baddeleyite-type HfO2, B in an interstitial position (B_i), net spin 0 μB at charge +3 and 1 μB at charge +2, in a metastable form at charge +2 by DD-r²SCAN (remark: one charge is never the lowest (negative U); from an extrapolated curve; such barriers missed their lab check, and real ones can be far lower) -> classical electron trapping barrier from configuration-coordinate potential energy curves, defect charge +3 before capture 0.00 eV, nonradiative electron capture barrier in the Marcus approximation, charge state +3 before capture 0.00 eV